Crystal  Symmetry  Method  Result
Li2Pb3US6  C2/m  DFT (r2SCAN)  mean Bader basin volume V$_{Bader}$ of Li 4.3 Å³; mean Bader basin volume V$_{Bader}$ of Pb 24.1 Å³; mean Bader basin volume V$_{Bader}$ of U 19.7 Å³; mean Bader basin volume V$_{Bader}$ of S 31.0 Å³
Ba$_{3}$Sr$_{3}$InGa$_{2}$  P$\bar{6}$2m, no. 189  DFT (r2SCAN)  mean Bader basin volume V$_{Bader}$ of Ba 35.9 Å³; mean Bader basin volume V$_{Bader}$ of Sr 26.1 Å³; mean Bader basin volume V$_{Bader}$ of In 68.0 Å³; mean Bader basin volume V$_{Bader}$ of Ga 55.6 Å³